non-crystalline SiO2 with 4.1 surface OH groups per square nanometer, tricarbonyl(trimethylenemethane)ruthenium adsorbed on a full inhibitor layer of acetic acid (bound by AcOH + OH* → C2H3O2* + H2O; 3.4 per nm²), less one molecule per cell,, A = 1.45 nm² per cell by HSE06-D3(BJ)//r2SCAN+rVV10 (remark: not checked against measurements; one patch of a glass that a learned potential made; the slab has a lower form) -> molecular adsorption energy, E(surface + molecule) − E(surface) − E(molecule) -0.65 eV